Computed values

With PBEsol, we obtain for the (100) tetragonal HfNi2Cu surface (No. 139) (5.6 Å film) a surface formation energy of 2.36 J/m^2.